Calculated properties

crystal	system	theory	remark	log10(net TOF / s⁻¹) at 250 °C, without competing reactions	log10(net TOF / s⁻¹) at 400 °C, without competing reactions	log10(net TOF / s⁻¹) at 550 °C, without competing reactions
amorphous SiO2 with 4.1 OH per nm²	reaction O-[C3H9Si]* + MoCl5 → O-MoCl4* + [C3H9Si]Cl at a full inhibitor layer of (dimethylamino)trimethylsilane (bound by SiMe3(NMe2) + H* → SiC3H9* + C2H7N; 2.8 per nm²), less one molecule per cell,, 1.45 nm² cell, gas at 10 Pa	transition-state theory on rev-vdW-DF2//r2SCAN+rVV10	not checked against measurements; an unconfirmed saddle; one patch of a glass that a learned potential made; the slab has a lower form; with estimated vibrations	-13.7	-10.8	-8.9